{"compound": "heterostructure of SiO2 on 4H-SiC with (11-20) substrate orientation", "system": "C atom (bonded to 1 C at 1.58 Å and 3 Si at 1.89 to 1.96 Å; 1.7 Å from the defect's centre; 3.7 Å into the 4H-SiC from the interface) at a Si vacancy (charge -1; spin moment 1 μB; 2.2 Å into the 4H-SiC from the interface) in a stack", "method": "hybrid DFT (HSE06)", "remark": "one small model of the interface; includes a wider rearrangement of the stack; atoms move off their sites", "IAO partial charge on C in the ground state [e]": -0.75}